Calculated properties

Task: estimate the HSE06 hybrid DFT result for Ga7NiSb8 in Fmm2, no. 42 (close pair).
Answer: theoretical gap between filled and empty levels 0.000 eV

Task: estimate the r2SCAN+rVV10 result for Bi_Ca in CaLa2Se4 in P2/m, no. 10 (1 in 4).
Answer: theoretical gap between filled and empty levels 0.000 eV